Simulation summary

PBEsol on HSE06 geometries gives a vacant zirconium site in m-ZrO$_2$ (charge -1, spin 1/2, about C1 symmetry, nucleus: Zr with 7 O at 2.03 to 2.29 Å, 3.13 Å from the atom with the most spin) (remark: the state is in doubt; the isotropic part is numerically unsure by about 3 MHz; the isotropic part lacks core polarization) an isotropic ⁹¹Zr hyperfine coupling a of 4.04 MHz.

r2SCAN on HSE06 geometries predicts that a vacant zirconium site in HfZrO$_4$ (space group Pc, #7) (polar orthorhombic phase, Hf and Zr in alternate (001) planes, charge -1, spin 1/2, about C1 symmetry, nucleus: Zr with 7 O at 2.09 to 2.32 Å, 2.98 Å from the atom with the most spin) (remark: the state is in doubt; the isotropic part is numerically unsure by about 3 MHz; the isotropic part lacks core polarization; in a test radical the isotropic part was over 25% off the all-electron value) has an isotropic ⁹¹Zr hyperfine coupling a of -18.0 MHz.